Simulation summary

## β-Si3N4(10-10) with 4.5 NH2 and 4.5 NH per nm², after adsorbing 0.8 HF per nm², 1.32 nm² cell
r²SCAN+rVV10 results
remark: from a provisional projection
mean H-N ICOHP (added H bonded to 1 N): -8.79 eV
mean H-N bond order ICOBI (added H bonded to 1 N): 0.90